Computed values

At the DFT (r2SCAN) level, Ca<sub>2</sub>Ni<sub>2</sub>Ge<sub>2</sub>N [C2/m, no. 12] shows a Ca 3d PDOS at E<sub>F</sub> (states/eV/Ca atom) of 0.28, a Ni 3d PDOS at E<sub>F</sub> (states/eV/Ni atom) of 0.79, a Ge 4s PDOS at E<sub>F</sub> (states/eV/Ge atom) of 0.042, a Ge 4p PDOS at E<sub>F</sub> (states/eV/Ge atom) of 0.46 and a N 2p PDOS at E<sub>F</sub> (states/eV/N atom) of 0.56.